Simulation summary

PBE+D3 gives AuBr in I41/amd (at 4 GPa) a CBM effective mass of 0.15 mₑ.
PBE gives a two-dimensional crystal of Hf3Se5S a CBM effective mass of 0.35 mₑ.
LDA predicts that InAlSn2O6 in R3 (+1% biaxial strain in the (0001) plane, other dimensions held) has a CBM effective mass of 1.46 mₑ.
PBE predicts that GaTlSe2 in I222, No. 23 (uniaxial strain ε = +3% along [010]) has a CBM effective mass of 0.24 mₑ.
PBE gives Y2LuO4Cl in P4/mmm, No. 123 (P = 9 GPa) a CBM effective mass of 0.53 mₑ.
WC gives Y2GeSiO7 in Cm, No. 8 a CBM effective mass of 0.47 mₑ.
GFN1-xTB (tight binding) gives ordered Ge0.5Si2.5N4 in Pm, No. 6 (uniaxial strain ε = +2% along [100]) a CBM effective mass of 0.97 mₑ.
LDA predicts that Sc2BiLaO6 in P-3m1, No. 164 has a CBM effective mass of 0.52 mₑ.
r2SCAN gives Ti2Bi2O7 in Fd-3m, No. 227 a CBM effective mass of 1.04 mₑ.
WC gives ZnBeSeTe in P3m1, No. 156 a CBM effective mass of 0.19 mₑ.
PBEsol predicts that Ba3Zr2S7 in I4/mmm has a CBM effective mass of 0.23 mₑ.
PBEsol predicts that Zn4PTe2Br in Pmm2, No. 25 has a CBM effective mass of 0.11 mₑ.
PBEsol gives a two-dimensional crystal of MoO3 a CBM effective mass of 0.57 mₑ.
mBJ gives MgZnAl4O8 in F-43m a CBM effective mass of 0.43 mₑ.
r2SCAN+rVV10 gives ScYN2 in P3m1, No. 156 a CBM effective mass of 0.20 mₑ.
PBE gives rock-salt MgO (uniaxial strain ε = -3% along [111]) a CBM effective mass of 0.35 mₑ.
PBE predicts that AuAsP2O7 in C2, No. 5 has a CBM effective mass of 1.52 mₑ.
PBE predicts that Pb2HfTiO6 in P4mm (+1.5% biaxial strain in the (100) plane, other dimensions held) (remark: doubtful) has a CBM effective mass of 0.58 mₑ.
PBEsol gives ordered Cd0.75Zn0.25Te0.5Se0.5 in Pm, No. 6 ((001)-plane biaxial strain: -2.25%) a CBM effective mass of 0.06 mₑ.
PBEsol gives Ge2ZrSnO6 in I4mm, No. 107 a CBM effective mass of 0.57 mₑ.
In experiments on unstrained AgCl (Fm-3m), the electron mass is 0.431 m_e (polaron mass, cyclotron resonance). GFN1-xTB (tight binding) gives NaCl-type AgCl (uniaxial strain ε = -1.5% along [110]) a CBM effective mass of 0.74 mₑ.
PBEsol predicts that FeY2NaO6 in R-3, No. 148 has a CBM effective mass of 1.51 mₑ.
PBE predicts that hexagonal InGaO3 in P63/mmc (-4.5% biaxial strain in the (11-20) plane) has a CBM effective mass of 0.19 mₑ.
PBE predicts that HfZr3O8 in Amm2 (-0.5% biaxial strain in the (001) plane) has a CBM effective mass of 0.87 mₑ.